r2SCAN meta-GGA gives rhombohedral RbIrP2O8 in R-3 a nearest neighbours (P–O) of 1.48 Å, a nearest neighbours (Ir–O) of 1.95 Å and a nearest neighbours (Rb–O) of 3.00 Å.

r2SCAN+rVV10 predicts that triclinic BrF10As in P-1 has a nearest neighbours (As–F) of 1.70 Å and a nearest neighbours (Br–F) of 1.70 Å.

r2SCAN meta-GGA gives tetragonal SnPt9Hf2 in P4/mmm a nearest neighbours (Hf–Pt) of 2.80 Å, a nearest neighbours (Pt–Pt) of 2.81 Å and a nearest neighbours (Pt–Sn) of 2.84 Å.

r2SCAN meta-GGA gives monoclinic Zn4Ca3Ge2 in C2/m a nearest neighbours (Zn–Zn) of 2.49 Å, a nearest neighbours (Zn–Ge) of 2.51 Å, a nearest neighbours (Ca–Ge) of 3.13 Å and a nearest neighbours (Ca–Zn) of 3.16 Å.